Simulation summary

| Formula | Case | Functional | Remark | Harmonic vibrational frequency [cm-1] |
|---|---|---|---|---|
| amorphous SiO2 surface carrying 4.1 × 10¹⁴ OH/cm² | band of the rock of CH3 bonded to Si (mixed with the antisymmetric Si-C stretch of CH3 bonded to Si; the lower in wavenumber of 2 such; one mode per cell) at the reacting site after the step O-H* + SiMe3(OEt) → O-SiMe2(OEt)* + CH4, cell covering 1.5 square nanometres | rev-vdW-DF2 | such values missed their lab check in r2SCAN+rVV10; one small patch, and a learned potential made the glass; the product may have lower forms | 674 |